Computed values

monoclinic RbCrP2Se5S2 (C2) | r²SCAN+rVV10 | mean electron mass: 6.10 electron masses
monoclinic PS3F (Pc) | r²SCAN+rVV10 | mean electron mass: 2.00 electron masses